Calculated properties

Formula & System & Functional & Remark & ²H quadrupole coupling constant C_Q [MHz] & Quadrupolar asymmetry \\
\hline
InGaZnO$_4$ in a low-density amorphous state at 5.53 g/cm³ & H atom (of a hydroxyl; nearest O at 0.990 and 1.66 Å; its O has Zn at 2.01 Å (which has 4 O), Ga at 2.09 Å (5 O), In at 2.25 Å (6 O)) at interstitial H (charge -1; as a hydroxyl; nearest metals Zn at 2.4 Å, Ga at 2.4 Å, Ga at 2.5 Å, Ga at 2.6 Å and In at 2.7 Å) & HSE06 on r²SCAN geometries & such values missed their lab check, which had only other elements; a learned potential made the glass; metals trap two of the electrons, and in HSE06 such forms are almost never as stable as charge +1; includes a lasting rearrangement of the glass & 0.209 & 0.05 \\